## monoclinic GaInO4Zn in P2/m, no. 10, V_Ga-H_i pair, Ga and Zn ordered in rows, charge -2, atom: O with 1 Ga at 1.81 Å and 2 Zn at 1.90 to 2.02 Å, 2.1 Å from the defect
HSE06 ΔSCF on r²SCAN geometries results
remark: such values missed their lab check
O 1s core-level shift relative to the same site in the perfect crystal: -1.83 eV
O 1s core-level binding energy shift relative to the average over O sites in the perfect crystal: -1.56 eV